Q: What does r2SCAN give for GaAl₃P₃Bi [R3m, No. 160]?
A: The VRH shear modulus G is 43.65 GPa, the Hill-averaged Young's modulus is 109.5 GPa, the elastic modulus C11 is 139.2 GPa, the elastic modulus C12 is 44.80 GPa, the elastic modulus C13 is 37.97 GPa and the elastic modulus C33 is 147.9 GPa.